First-principles data

GGA-PBEsol run on CV₂ [P3̄m1, No. 164], Zr_{V}, 1 in 18 finished: substitutional energy = 0.94 eV